Calculated properties

ωB97M-V//ωB97X-D3(BJ) predicts that the abstraction WOCl₄(g) + GeH₃(g) → WOCl₃(g) + GeH₃Cl(g) (remark: this method missed its lab check on transition metals' reaction enthalpies; strong spin-orbit coupling is left out) has a 298 K reaction enthalpy of -137.9 kJ mol⁻¹, a reaction Gibbs energy ΔrG at 100 °C and 1 bar of -149.2 kJ mol⁻¹, a reaction Gibbs energy ΔrG at 200 °C and 1 bar of -151.8 kJ mol⁻¹, a reaction Gibbs energy ΔrG at 300 °C and 1 bar of -154.2 kJ mol⁻¹ and a reaction Gibbs energy ΔrG at 400 °C and 1 bar of -156.6 kJ mol⁻¹.
DFT (r2SCAN) predicts that Mn diffusion along the Σ13 (431)[-111] symmetric tilt grain boundary in fcc Cu (remark: this method missed its lab check) has a diffusion activation energy along [1̄11], including any defect formation of 1.53 eV and a diffusion activation energy along [25̄7], including any defect formation of 1.62 eV.
r2SCAN on HSE06 geometries gives a nearest-neighbor B_C–B_C pair in diamond (carbon) (charge -1, spin 1/2, about D3d symmetry, nucleus: C with 4 C at 1.53 to 1.55 Å, 2.44 Å from the atom with the most spin, mean of 6 alike) a local spin population from Voronoi analysis of 0.029 electrons.
rev-vdW-DF2 predicts that the reaction Ni(CH2CHCH2)Cp(g) + 5 AlH3(N(CH3)3)(g) → NiAl3(s) + AlH2Cp(g) + AlH2(CH2CHCH2)(g) + 5 N(CH3)3(g) + 11/2 H2(g) (remark: this method missed its lab check, putting depositions too far uphill) has an E_elec(products) − E_elec(reactants) of -0.70 eV, a Gibbs free energy change at 200 °C for gaseous reactants and products each at 1 bar of -4.99 eV, a Gibbs free energy change at 300 °C for gaseous reactants and products each at 1 bar of -5.80 eV and a Gibbs free energy change at 400 °C for gaseous reactants and products each at 1 bar of -6.63 eV.
RPBE//r2SCAN+rVV10 gives the etch step CF4(g) → CF (on 3 Ta) + 3 F (each on 3 Ta) (CF4 breaking its C-F bond) on clean Ta(110) (A = 1.23 nm² per surface cell) (remark: not checked against measurements) a ΔE_ads before reaction (negative if bound) of 0.08 eV and an energy change from the separated reactants to the product of -5.64 eV.
r2SCAN+rVV10 predicts that lone cadmium adatom on suspended monolayer 1H-WS₂ with one oxygen dopant replacing an S atom of the upper face (initial adsorption site, atom arriving from below) (remark: this method missed its lab check) has a height above the mid-plane of the sheet of -4.54 Å.
rev-vdW-DF2 gives two parallel MoSi₂N₄ layers sliding from AbBcBbA BcCaCcB to AbBcBbA CaAbAaC registry (P = 1 GPa along the layer normal, ABC notation starting at the bottom, uppercase for anion sites) (remark: not checked against measurements) an in-plane lattice constant held at the single-layer value of 2.903 Å, a change in the potential step ΔV = V(vacuum above) − V(vacuum below) of -338.0 mV, a reversible 2D polarisation P⊥ (half the absolute change in perpendicular dipole moment per unit area) of 1.497 pC/m, a maximum interfacial shear stress between the sliding layers of 611 MPa, a C11 (2D, monolayer) of 538.8 N/m and a C12 (2D, monolayer) of 154.8 N/m.
r2SCAN+rVV10 gives the NbOI₂-type TiOBr₂ monolayer (paraelectric reference structure, own optimized lattice constants) (remark: not checked against measurements) a relative energy (polar phase set to zero) of 94.45 meV per 8-atom cell.
DFT (r2SCAN) predicts that Si on As's site next to interstitial H in cubic BAs [F-43m] (charge 0, Cs symmetry, local vibrational mode: the 7th highest of 9, in a phonon gap) (remark: its lab check passed, but had no case like this) has a deuterium isotopic shift Δν in the harmonic approximation (D substituted for the defect H) of -26.2 cm-1, a harmonic isotopic frequency ratio ω_H/ωD (D substituted for the H atom of the defect) of 1.066, a change in harmonic wavenumber when the defect's silicon-28 atom is replaced by silicon-30 of -0.9 cm-1 and a vibrational isotope shift Δν in the harmonic approximation with one B lying 1.22 Å from the defect's H changed from ¹¹B to ¹⁰B of 11.5 cm-1.
HISS + one-dimensional multiphonon theory with HSE06 coupling predicts that a nearest-neighbor Cᵢ–B_Si pair in Si (silicon) (μ_tot(q = +1) = 0 μB, μ_tot(q = 0) = 1 μB) (remark: one vibration describes it poorly; from an extrapolated curve; other routes probably dominate; such values missed their lab check badly, and real capture can be far faster) has an electron-capture cross section of the +1 charge state at 300 K, direct multiphonon process of 2.1e-21 cm².
DD-PBE0 on HSE06 geometries gives a nearest-neighbor Zr_Ga–Be_Ga pair in monoclinic gallium(III) oxide (charge +1, spin 1/2, on the Ga site with 4 O at a mean 1.84 Å and the Ga site with 6 O at a mean 2.00 Å, about C1 symmetry, nucleus: Zr with 6 O at 2.02 to 2.16 Å, part of the defect, 4.69 Å from the atom with the most spin) (remark: the isotropic part lacks core polarization) a b(⁹¹Zr) (axial hf coupling, A∥ = a + 2b) of -0.07 MHz.
HSE06 on r2SCAN geometries predicts that an O atom (bonded to 2 In and 1 Ga; to 3 In and 1 Ga without the defect; 2.79 Å from the defect) at an O vacancy (charge +2; the missing O was bonded to 2 In and 1 Ga; nearest metals In at 2.1 Å, Ga at 2.2 Å, In at 2.5 Å, In at 2.9 Å and In at 3.1 Å) in amorphous In-Ga-O with In:Ga = 1:2 (remark: such values missed their lab check; a learned potential made the glass; includes a lasting rearrangement of the glass) has a ¹⁷O quadrupolar coupling constant C_Q of 4.09 MHz.
DFT (r2SCAN) predicts that KTaO₃ (KTO) [Pm3̄m] (cubic perovskite phase, pure shear stress on the (001) plane in the [110] direction) (remark: on a k-mesh that may miss the band edges; past the first instability in r2SCAN) has a calculated band gap at 7% shear strain of 2.43 eV, a calculated band gap at 10.5% shear strain of 2.30 eV, a calculated band gap at 14% shear strain of 2.14 eV, a calculated band gap at 17.5% shear strain of 1.95 eV, a calculated band gap at 21% shear strain of 1.73 eV and a calculated band gap at 24.5% shear strain of 1.50 eV.
DFT-PBEsol gives Rh (fcc) sigma-3 (111)[11̄0] symmetric tilt grain boundary containing Mo (one solute per 0.75 nm² of boundary area) (remark: only its sign in r2SCAN was checked against measurements) a solute-induced change in the work of separation per solute atom in the Rice-Wang model, lowest-energy site on either fracture surface (negative = embrittling) of -0.26 eV.
HSE06 on r2SCAN+rVV10 geometries predicts that polar orthorhombic (Pca21) Hf0.5Zr0.5O2 with Ho on 6.25% of the cation sites and compensating vacancies on 1.56% of the O sites (stress-free, one quasi-random Hf15Zr15Ho2O63 cell, uniform polarization reversal with the polar and spacer layers swapping roles) (remark: not checked against measurements) has a switching barrier Eb of 46.4 meV per formula unit.
DFT (r2SCAN) gives an O atom (bonded to 2 In and 1 Zn; 3.54 Å from the defect) at an O vacancy (charge +2; the missing O was bonded to 3 In and 1 Zn; nearest metals Zn at 2.0 Å, In at 2.2 Å, In at 2.6 Å, Zn at 2.8 Å and In at 3.2 Å) in amorphous indium gallium zinc oxide with an atomic ratio of In:Ga:Zn = 2:1:2 (remark: such values missed their lab check; a learned potential made the glass) a ¹⁷O quadrupolar coupling constant C_Q of 4.61 MHz and an electric-field-gradient (EFG) asymmetry η of 0.16.
HSE06 + transition-state theory with r2SCAN prefactors predicts that interstitial H in amorphous In-Si oxide (In:Si = 5:1) (155-atom sample no. 2) (remark: a learned potential made the glass; the activation energy is too high, to judge by measurements on In-Ga-Zn oxides) has an activation energy for defect diffusion (charge +1, 100–400 °C) of 1.27 eV and a log10 D0 (cm²/s), q = +1, 100–400 °C of -1.4.
RPBE//r2SCAN+rVV10 predicts that the reaction Zr(OH)3* + F* + H2O(g) → Zr(OH)4* + HF(g) at a top Zr atom (originally bonded to 6 F; already out on the surface, 6.4 Å from its lattice site) on F-covered monoclinic ZrO₂(1̄11), 18.0 F atoms/nm² (1.33 nm² cell of a rebuilt version of the surface) (remark: not checked against measurements; a state may be metastable; includes a rearrangement of the surface; the surface has many rebuilt forms, and lower ones may exist; the surface is metastable, as it has a lower form) has a reaction energy of the ligand's uptake of -0.81 eV.
rev-vdW-DF2 gives the band of the symmetric N-H stretch of weakly hydrogen-bonded NH2 bonded to Si (5 modes per cell) at the reacting site before the step N-MoF5* + NH3 → N-MoF4(NH2)* + HF (earlier: MoF6 binds at N-H and loses F as HF; one surface proton had also moved) on (0001) surface of β-Si₃N₄ bearing 6.0 NH₂ and 6.0 NH per square nanometer (A_cell = 1.5 nm²) (remark: such values missed their lab check in r2SCAN+rVV10) an intensity-weighted band center in the harmonic approximation of 3410 cm-1.
r2SCAN+rVV10 on rev-vdW-DF2 geometries predicts that an ordered monolayer of the phosphonic acid C8H19O3P (R-PO(OH)2 → RPO3H* + ½ H2, R = octyl) on bare WC(0001), ending in W (molecules packed at 3.42 per nm², 1 to a cell) (remark: this kind of calculation missed its lab check; such changes were mostly too negative) has a work function shift relative to the uncoated surface of -2.72 eV.
RPBE//r2SCAN+rVV10 predicts that the reaction Ni* + 2 F* + 2 SiI4(g) → Ni vacancy + NiI2(g) + 2 SiFI3(g) at a top Ni atom (originally bonded to 5 F) on NiF₂(110) (A = 1.20 nm² per surface cell) (remark: r2SCAN+rVV10 missed its lab check on which materials etch) has an overall reaction energy per removed atom of 0.07 eV.
PBEsol on r2SCAN geometries gives the recoil ejection of WH from the surface of initially bare W(110), then modified (added H: 1.2 per nm²) (kick along the outward normal to the group WH as a whole with ligands that it shared with its neighbours, which has 10 W-W and 2 H-W bonds to the surface and whose W lies 1.10 Å below the highest atom, 0.85 nm² cell at 0 K) (remark: the same calculation in r2SCAN missed its lab check on differences between elements' cohesive energies) a frozen-fragment dissociation energy for loss of neutral WH of 12.06 eV.
LAK on r2SCAN geometries predicts that an O atom (bonded to 3 In and 1 Ga; 2.91 Å from the defect) at an O vacancy holding one H (charge +1; as H on metal; the missing O was bonded to 3 In and 1 Ga; nearest metals Ga at 1.8 Å, In at 2.2 Å, In at 2.3 Å, In at 2.8 Å and Ga at 3.4 Å) in amorphous In-Ga-O with In:Ga = 3:1 (remark: such values missed their lab check; a learned potential made the glass) has a ¹⁷O quadrupolar coupling constant C_Q of 1.59 MHz.
r2SCAN+rVV10 gives monoclinic (P21/c) Hf0.5Zr0.5O2 with La on 3.12% of the cation sites, Gd on 3.12% of the cation sites and compensating vacancies on 1.56% of the O sites (stress-free, one quasi-random Hf15Zr15LaGdO63 cell) (remark: not checked against measurements) an E − E_Pca2_1 of -18.9 meV per formula unit.